Calculated properties

Task: estimate the r²SCAN result for HfPtSn (F-43m, no. 216).
Answer: h⁺ polaron eff. mass 0.67 m0

Task: estimate the r²SCAN+rVV10 result for the Mössbauer hyperfine parameters of 189Os in La7OsCl12 (R-3, no. 148).
Answer: Os quadrupole coupling constant -16.76 mm/s, EFG Vzz (Os) -23.5 ×10²¹ V/m² and η of the EFG at Os 0.04

Q: What does r²SCAN+rVV10 give for P21/c Ba2Bi2O5(100) grown on F-43m BeSe(111)A?
A: The W_sep is 0.96 J/m², the closest atomic contact across the interface is 1.52 Å and the interfacial dipole energy is -1.36 eV.

Q: What does r²SCAN shifted to the HSE06 gap give for La2MnN3 (Immm, no. 71)?
A: The photon energy at which the direct absorption coefficient reaches 10 μm⁻¹ is 1.23 eV.

Task: estimate the r²SCAN with spin–orbit coupling result for EuB2H6 (C2/m, no. 12).
Answer: europium orbital moment m_orb for the [0.47 0 1] spin direction -0.008 Bohr magnetons and europium orbital moment m_orb for the [1 0 0.01] spin direction -0.004 Bohr magnetons

Q: What does r²SCAN with HSE06 band edges give for a Ba_Na center in NaBa4Sb3O12 (Im-3m, no. 229) (in the growth that favours it most) (remark: further charges may be stable)?
A: The formation energy ΔEf with the Fermi level at the center of the bandgap is 0.02 eV.

Task: estimate the r²SCAN+rVV10 result for Fddd TiGe2(010) grown on I-42d SiO2(101).
Answer: interfacial dipole energy -1.17 eV

Q: What does r²SCAN give for the Mössbauer hyperfine parameters of 197Au in Ir5AuZn6 (Immm, no. 71)?
A: The Mössbauer quadrupole splitting of gold is -0.57 mm/s, the EFG Vzz (Au) is -4.78 ×10²¹ V/m² and the η of the EFG at Au is 0.87.